Computed values

WC gives ZrVN₂ in P4/mmm (remark: doubtful) a spin polarisation of the electronic states near the Fermi level of 35.68 % and a highest spin magnetic moment among all atomic sites of 0.783 μ_B. DFT-r2SCAN gives Sc5InN6 in P2/m (-1% uniaxial strain along [010]) a wavenumber of the lowest-lying optical phonon at the Brillouin zone centre (negative if imaginary) of 131.4 cm⁻¹. PET-OMat-S (machine-learned potential) gives ordered MnS₀.₅Te₀.₅ in R3̄m an incompressibility of 51 GPa. DFT-PBEsol predicts that CoNiAl₂ in Pm (+1.6% biaxial strain in the (001) plane, other dimensions held) has a mean density of states in a window of roughly ±0.2 eV centred on EF of 0.659 states/eV per atom, a spin polarisation of the electronic states near the Fermi level of -15.75 %, a highest spin magnetic moment among all atomic sites of 0.527 μ_B, an E_strained − E_unstrained of 6.749 meV/atom and a direction-averaged in-plane stress σip (positive for tension) of 5.556 GPa. DFT-PBEsol gives AsTe in Fm-3m (+1% biaxial strain in the (111) plane) an E_strained − E_unstrained of 0.532 meV/atom and a direction-averaged in-plane stress σip (positive for tension) of 0.543 GPa. DFT-PBEsol gives RuCo₂PdSi₈ in Pmmm a mean atomic volume of 13.8 Å³ per atom. LAK gives NbZr₂N₃ in P3̄m1 (remark: doubtful: it includes the strain energy of another functional's geometry) a heat of formation of -1.57 eV per atom. DFT-PBE predicts that clinopyroxene magnesium metagermanate (+2.4% uniaxial strain along [001]) has an electron band mass of 0.36 mₑ. DFT-PBEsol gives rammelsbergite (nickel diarsenide) (+2.4% biaxial strain in the (001) plane) a mean density of states in a window of roughly ±0.2 eV centred on EF of 0.422 states/eV per atom, an E_strained − E_unstrained of 11.08 meV/atom and a direction-averaged in-plane stress σip (positive for tension) of 4.431 GPa. PET-OMat-S (machine-learned potential) predicts that In₂AuSb₃ in Imm2 has a wavenumber of the lowest-lying optical phonon at the Brillouin zone centre (negative if imaginary) of 30.49 cm⁻¹. DFT-r2SCAN gives rock-salt KBr in Fm-3m (at 1 GPa) a theoretical direct gap Eg,dir of 5.228 eV. When KBr (rock salt, Fm-3m) at ambient pressure is measured, the band gap is 7.4 eV (mostly low-temperature values). DFT-PBE predicts that rock salt germanium carbide in Fm3̄m (remark: doubtful: it includes the strain energy of another functional's geometry) has a heat of formation of 1.22 eV per atom. DFT (LDA) predicts that ZrGeO4 in Pmn21 (+3% biaxial strain in the (100) plane) has an electron band mass of 0.37 mₑ. MACE-MPA-0 (machine-learned potential) predicts that HfTaC₂ in P4/mmm (remark: without LO-TO splitting) has a highest optical phonon frequency at Γ of 638 cm⁻¹. DFT-r2SCAN gives TiAl₃O₆ in R3 (+2.25% biaxial strain in the (0001) plane) a net spin moment of 0.10 μB per atom. bond-order (force field) predicts that Cd₃SeTe₂ in Cm (-1% uniaxial strain along [001]) has a mean atomic volume of 31.6 Å³ per atom. DFT-HSE06 gives AlCl3 in R-3 (on the lattice of FeCl3) a theoretical direct gap Eg,dir of 6.285 eV. SevenNet-l3i5 (machine-learned potential) predicts that VTaNbC3 in P3m1 (remark: without LO-TO splitting) has a highest optical phonon frequency at Γ of 653 cm⁻¹. DFT-PBEsol gives Nb₂W₂As₃P₅ in Cm (remark: doubtful: the average over energy may be far from the value at the Fermi level itself, and can even change the other way) a mean density of states in a window of roughly ±0.4 eV centred on EF of 0.287 states/eV per atom. DFT-HSE06 predicts that Cd₃SSe₂ in P3̄m1 has a theoretical band gap of 0.54 eV. MACE-MPA-0 (machine-learned potential) gives TiMo₄Cr₃N₈ in P3m1 (remark: without LO-TO splitting) a highest optical phonon frequency at Γ of 614 cm⁻¹. optB88-vdW gives ordered In₀.₇₅Ga₀.₂₅Sb in R3m (remark: doubtful: it includes the strain energy of another functional's geometry) a heat of formation of -0.11 eV per atom. DFT-PBE predicts that Sc₃W₃Sb₂ in Amm2 (at 2 GPa) has a mean density of states in a window of roughly ±0.2 eV centred on EF of 0.827 states/eV per atom. DFT-r2SCAN gives PbSrSn2O6 in P4/mmm an incompressibility of 169 GPa.